DFT results

With HSE, we obtain for Cs2Os2O3(PO4)2 (R32) a magnetic moment of 0.00 μB/atom.

Calculations on Cu3MgSi4O12 (Pmc21) with r2SCAN+U yield a magnetic moment of 0.00 μB/atom.

With r2SCAN+rVV10, we obtain for Sc2SnTe5 (C2/m, monoclinic) a magnetic moment of 0.00 μB/atom.

With r²SCAN, we obtain for LuFeAl2 (Cmcm) a magnetic moment of 0.52 μB/atom.